Computed values

Q: What does r²SCAN give for the 13 O atoms (those within 4 Å of the defect) at an O vacancy (charge +2; the missing O was bonded to 3 In and 1 Ga; nearest metals In at 2.3 Å, In at 2.3 Å, Ga at 2.5 Å, In at 2.9 Å and Ga at 3.6 Å) in amorphous In-Ga oxide (In:Ga = 1:2) (remark: not checked against measurements; a learned potential made the glass; includes a lasting rearrangement of the glass; without the cell's charged background, about 0.2 eV higher per unit of positive charge)?
A: The mean initial-state O 1s binding-energy shift (relative to the same atoms without the defect) is 0.28 eV.

Q: What does r²SCAN give for the 15 O atoms (those within 4 Å of the defect) at an O vacancy holding one H (charge +1; as H on metal; the missing O was bonded to 1 In, 1 Ga and 1 Zn; nearest metals Ga at 1.9 Å, In at 2.1 Å, Zn at 2.2 Å, Ga at 3.5 Å and Zn at 3.6 Å) in amorphous 1:4:1 indium-gallium-zinc oxide (remark: not checked against measurements; a learned potential made the glass; without the cell's charged background, about 0.2 eV higher per unit of positive charge)?
A: The mean initial-state O 1s binding-energy shift (relative to the same atoms without the defect) is 0.19 eV.

Q: What does r²SCAN give for the 10 O atoms (those within 4 Å of the defect) at an O vacancy (charge +2; the missing O was bonded to 3 Ga; nearest metals Ga at 1.8 Å, Ga at 2.2 Å, Ga at 2.5 Å, Zn at 2.9 Å and Zn at 3.8 Å) in amorphous gallium-zinc oxide (1:1 Ga:Zn) (remark: not checked against measurements; a learned potential made the glass; includes a lasting rearrangement of the glass; without the cell's charged background, about 0.2 eV higher per unit of positive charge)?
A: The mean initial-state O 1s binding-energy shift (relative to the same atoms without the defect) is 0.15 eV.

Q: What does r²SCAN give for the 11 non-hydroxyl O atoms (those within 4 Å of the defect) at interstitial H (charge -1; as a hydroxyl; nearest metals Ga at 2.4 Å, Ga at 2.5 Å, Ga at 2.6 Å, Ga at 3.1 Å and Ga at 3.2 Å) in amorphous gallium-zinc oxide (5:1 Ga:Zn) (remark: not checked against measurements; a learned potential made the glass; metals trap two of the electrons; includes a lasting rearrangement of the glass; without the cell's charged background, about 0.2 eV higher per unit of positive charge)?
A: The mean initial-state O 1s binding-energy shift (relative to the same atoms without the defect) is 0.11 eV.

Task: estimate the r²SCAN result for the 10 non-hydroxyl O atoms (those within 4 Å of the defect) at interstitial H (charge +1; as a hydroxyl; nearest metals Zn at 2.5 Å, Ga at 2.7 Å, In at 2.8 Å, Zn at 3.0 Å and Zn at 3.1 Å) in amorphous In-Ga-Zn oxide (In:Ga:Zn = 1:3:6) (remark: not checked against measurements; a learned potential made the glass; without the cell's charged background, about 0.2 eV higher per unit of positive charge).
Answer: mean initial-state O 1s binding-energy shift (relative to the same atoms without the defect) -0.03 eV

Task: estimate the r²SCAN result for the 19 non-hydroxyl O atoms (those within 4 Å of the defect) at an O vacancy holding two H (charge +2; as one H on metal and a hydroxyl; the missing O was bonded to 1 In and 2 Ga; nearest metals Ga at 1.9 Å, In at 1.9 Å, Ga at 3.1 Å, Ga at 3.2 Å and Ga at 3.6 Å) in amorphous In-Ga-Zn oxide (In:Ga:Zn = 2:3:1) (remark: not checked against measurements; a learned potential made the glass; includes a lasting rearrangement of the glass; without the cell's charged background, about 0.2 eV higher per unit of positive charge).
Answer: mean initial-state O 1s binding-energy shift (relative to the same atoms without the defect) 0.02 eV

Task: estimate the r²SCAN result for the 12 O atoms (those within 4 Å of the defect) at interstitial H (charge -1; as H on metal; nearest metals Zn at 1.7 Å, In at 1.8 Å, Zn at 2.7 Å, Zn at 2.8 Å and Zn at 3.0 Å) in amorphous In-Ga-Zn oxide (In:Ga:Zn = 2:1:3) (remark: not checked against measurements; a learned potential made the glass; usually not the lowest form at this charge; includes a lasting rearrangement of the glass; without the cell's charged background, about 0.2 eV higher per unit of positive charge).
Answer: mean initial-state O 1s binding-energy shift (relative to the same atoms without the defect) -0.12 eV

Task: estimate the r²SCAN result for the 10 non-hydroxyl O atoms (those within 4 Å of the defect) at interstitial H (charge -1; as a hydroxyl; nearest metals Ga at 2.4 Å, Zn at 2.4 Å, Zn at 2.5 Å, Zn at 2.6 Å and Zn at 2.7 Å) in amorphous gallium-zinc oxide (1:2 Ga:Zn) (remark: not checked against measurements; a learned potential made the glass; metals trap two of the electrons, and in HSE06 such forms are almost never as stable as charge +1; without the cell's charged background, about 0.2 eV higher per unit of positive charge).
Answer: mean initial-state O 1s binding-energy shift (relative to the same atoms without the defect) 0.11 eV

Task: estimate the r²SCAN result for the 11 O atoms (those within 4 Å of the defect) at an O vacancy (charge 0; the missing O was bonded to 1 In, 1 Ga and 2 Zn; nearest metals In at 1.7 Å, Zn at 1.9 Å, Zn at 2.2 Å, Ga at 2.6 Å and In at 3.6 Å) in amorphous 3:2:1 indium-gallium-zinc oxide (remark: not checked against measurements; a learned potential made the glass; includes a lasting rearrangement of the glass).
Answer: mean initial-state O 1s binding-energy shift (relative to the same atoms without the defect) 0.00 eV

Q: What does r²SCAN give for the 13 O atoms (those within 4 Å of the defect) at an O vacancy (charge +2; the missing O was bonded to 2 In and 1 Ga; nearest metals In at 2.2 Å, In at 2.2 Å, Ga at 2.9 Å, In at 3.1 Å and Ga at 3.2 Å) in amorphous indium-gallium oxide (2:1 In:Ga) (remark: not checked against measurements; a learned potential made the glass; without the cell's charged background, about 0.2 eV higher per unit of positive charge)?
A: The mean initial-state O 1s binding-energy shift (relative to the same atoms without the defect) is 0.16 eV.

Task: estimate the r²SCAN result for the 10 non-hydroxyl O atoms (those within 4 Å of the defect) at interstitial H (charge -1; as a hydroxyl; nearest metals Zn at 2.5 Å, Zn at 2.7 Å, In at 2.8 Å, In at 2.8 Å and In at 3.0 Å) in amorphous indium-zinc oxide (1:1 In:Zn) (remark: not checked against measurements; a learned potential made the glass; it may ionize in a larger cell; metals trap two of the electrons, and in HSE06 such forms are almost never as stable as charge +1; without the cell's charged background, about 0.2 eV higher per unit of positive charge).
Answer: mean initial-state O 1s binding-energy shift (relative to the same atoms without the defect) -0.10 eV

Task: estimate the r²SCAN result for the 11 non-hydroxyl O atoms (those within 4 Å of the defect) at interstitial H (charge -1; as a hydroxyl; nearest metals Ga at 2.2 Å, Zn at 2.3 Å, In at 2.4 Å, In at 3.0 Å and In at 3.0 Å) in amorphous In-Ga-Zn oxide (In:Ga:Zn = 2:1:1) (remark: not checked against measurements; a learned potential made the glass; it may ionize in a larger cell; metals trap two of the electrons, and in HSE06 such forms are almost never as stable as charge +1; without the cell's charged background, about 0.2 eV higher per unit of positive charge).
Answer: mean initial-state O 1s binding-energy shift (relative to the same atoms without the defect) 0.02 eV

Q: What does PBEsol on HSE06 geometries give for the model's 16 O atoms bonded to four Hf in the amorphous HfO2 in a stack of HfO2 on InGaZnO4 (both amorphous) (remark: atoms' shifts narrowly missed their lab check; one small model of the interface)?
A: The mean initial-state O 1s binding-energy shift (relative to the mean line inside the amorphous HfO2) is 0.17 eV, the lowest initial-state O 1s binding-energy shift (relative to the mean line inside the amorphous HfO2) is -0.16 eV and the highest initial-state O 1s binding-energy shift (relative to the mean line inside the amorphous HfO2) is 0.47 eV.

Q: What does r²SCAN give for the 10 non-hydroxyl O atoms (those within 4 Å of the defect) at interstitial H (charge -1; as a hydroxyl; nearest metals Zn at 2.5 Å, In at 2.7 Å, In at 2.9 Å, In at 2.9 Å and In at 3.1 Å) in amorphous indium-zinc oxide (5:1 In:Zn) (remark: not checked against measurements; a learned potential made the glass; it may ionize in a larger cell; metals trap two of the electrons, and in HSE06 such forms are almost never as stable as charge +1; includes a lasting rearrangement of the glass; without the cell's charged background, about 0.2 eV higher per unit of positive charge)?
A: The mean initial-state O 1s binding-energy shift (relative to the same atoms without the defect) is -0.02 eV.

Task: estimate the r²SCAN result for the 13 non-hydroxyl O atoms (those within 4 Å of the defect) at interstitial H (charge +1; as a hydroxyl; nearest metals Ga at 2.5 Å, Zn at 2.6 Å, Ga at 3.2 Å, Zn at 3.3 Å and Ga at 3.3 Å) in amorphous gallium-zinc oxide (2:1 Ga:Zn) (remark: not checked against measurements; a learned potential made the glass; includes a lasting rearrangement of the glass; without the cell's charged background, about 0.2 eV higher per unit of positive charge).
Answer: mean initial-state O 1s binding-energy shift (relative to the same atoms without the defect) 0.11 eV

Q: What does r²SCAN give for the 11 O atoms (those within 4 Å of the defect) at an O vacancy (charge +2; the missing O was bonded to 4 In; nearest metals In at 2.3 Å, In at 2.4 Å, In at 2.5 Å, In at 2.8 Å and Zn at 3.4 Å) in amorphous indium-zinc oxide (2:1 In:Zn) (remark: not checked against measurements; a learned potential made the glass; without the cell's charged background, about 0.2 eV higher per unit of positive charge)?
A: The mean initial-state O 1s binding-energy shift (relative to the same atoms without the defect) is 0.29 eV.

Task: estimate the r²SCAN result for the 13 O atoms (those within 4 Å of the defect) at interstitial H (charge -1; as H on metal; nearest metals Ga at 1.6 Å, Zn at 1.8 Å, Ga at 3.1 Å, In at 3.2 Å and Ga at 3.3 Å) in amorphous In-Ga-Zn oxide (In:Ga:Zn = 1:3:2) (remark: not checked against measurements; a learned potential made the glass; usually not the lowest form at this charge; without the cell's charged background, about 0.2 eV higher per unit of positive charge).
Answer: mean initial-state O 1s binding-energy shift (relative to the same atoms without the defect) -0.06 eV

Task: estimate the r²SCAN result for the 13 O atoms (those within 4 Å of the defect) at an O vacancy (charge +2; the missing O was bonded to 3 In; nearest metals In at 2.4 Å, In at 2.6 Å, In at 2.8 Å, In at 2.8 Å and Ga at 2.9 Å) in amorphous indium-gallium oxide (3:1 In:Ga) (remark: not checked against measurements; a learned potential made the glass; without the cell's charged background, about 0.2 eV higher per unit of positive charge).
Answer: mean initial-state O 1s binding-energy shift (relative to the same atoms without the defect) 0.13 eV

Task: estimate the r²SCAN result for the 15 O atoms (those within 4 Å of the defect) at an O vacancy with one H 2.4 Å away (charge -1; as H on metal; the missing O was bonded to 3 In and 1 Ga; the metals nearest to the vacant site are Ga at 1.4 Å, In at 1.9 Å, In at 2.1 Å, In at 2.5 Å and Ga at 3.4 Å) in amorphous InGaZnO4 (remark: not checked against measurements; a learned potential made the glass; it may ionize in a larger cell; metals trap two of the electrons, and in HSE06 such forms are almost never as stable as charge +1; without the cell's charged background, about 0.2 eV higher per unit of positive charge).
Answer: mean initial-state O 1s binding-energy shift (relative to the same atoms without the defect) -0.12 eV

Q: What does r²SCAN give for the 13 non-hydroxyl O atoms (those within 4 Å of the defect) at interstitial H (charge -1; as a hydroxyl; nearest metals Ga at 2.5 Å, In at 2.7 Å, Ga at 2.7 Å, In at 2.9 Å and Ga at 3.1 Å) in amorphous 3:1:1 indium-gallium-zinc oxide (remark: not checked against measurements; a learned potential made the glass; it may ionize in a larger cell; metals trap two of the electrons, and in HSE06 such forms are almost never as stable as charge +1; includes a lasting rearrangement of the glass; without the cell's charged background, about 0.2 eV higher per unit of positive charge)?
A: The mean initial-state O 1s binding-energy shift (relative to the same atoms without the defect) is -0.07 eV.

Task: estimate the r²SCAN result for the 13 O atoms (those within 4 Å of the defect) at an O vacancy holding one H (charge +1; as H on metal; the missing O was bonded to 1 In and 2 Ga; nearest metals Ga at 2.0 Å, In at 2.1 Å, Ga at 3.0 Å, Ga at 3.1 Å and Ga at 3.6 Å) in amorphous In-Ga oxide (In:Ga = 1:5) (remark: not checked against measurements; a learned potential made the glass; without the cell's charged background, about 0.2 eV higher per unit of positive charge).
Answer: mean initial-state O 1s binding-energy shift (relative to the same atoms without the defect) 0.04 eV

Task: estimate the r²SCAN result for the 20 O atoms (those within 4 Å of the defect) at an O vacancy holding two H (charge 0; as two H on metals; the missing O was bonded to 2 In, 1 Ga and 1 Zn; nearest metals In at 2.0 Å, In at 2.2 Å, Ga at 2.3 Å, Zn at 2.8 Å and Ga at 3.3 Å) in amorphous 3:1:2 indium-gallium-zinc oxide (remark: not checked against measurements; a learned potential made the glass; includes a lasting rearrangement of the glass).
Answer: mean initial-state O 1s binding-energy shift (relative to the same atoms without the defect) 0.07 eV

Q: What does r²SCAN give for the 13 non-hydroxyl O atoms (those within 4 Å of the defect) at interstitial H (charge +1; as a hydroxyl; nearest metals Zn at 2.4 Å, Zn at 2.5 Å, Zn at 2.5 Å, Zn at 2.6 Å and Zn at 2.6 Å) in amorphous indium-zinc oxide (1:5 In:Zn) (remark: not checked against measurements; a learned potential made the glass; includes a lasting rearrangement of the glass; without the cell's charged background, about 0.2 eV higher per unit of positive charge)?
A: The mean initial-state O 1s binding-energy shift (relative to the same atoms without the defect) is -0.03 eV.

Q: What does r²SCAN give for the 10 O atoms (those within 4 Å of the defect) at interstitial H (charge -1; as H on metal; nearest metals Ga at 1.8 Å, In at 2.1 Å, In at 2.3 Å, In at 3.0 Å and Ga at 3.3 Å) in amorphous indium-gallium oxide (1:1 In:Ga) (remark: not checked against measurements; a learned potential made the glass; usually not the lowest form at this charge; without the cell's charged background, about 0.2 eV higher per unit of positive charge)?
A: The mean initial-state O 1s binding-energy shift (relative to the same atoms without the defect) is -0.17 eV.

Task: estimate the r²SCAN result for the 16 non-hydroxyl O atoms (those within 4 Å of the defect) at an O vacancy holding two H (charge +2; as one H on metal and a hydroxyl; the missing O was bonded to 1 In and 2 Zn; nearest metals Zn at 1.9 Å, Zn at 2.0 Å, In at 2.2 Å, Zn at 2.7 Å and Zn at 3.1 Å) in amorphous In-Ga-Zn oxide (In:Ga:Zn = 5:1:6) (remark: not checked against measurements; a learned potential made the glass; without the cell's charged background, about 0.2 eV higher per unit of positive charge).
Answer: mean initial-state O 1s binding-energy shift (relative to the same atoms without the defect) -0.06 eV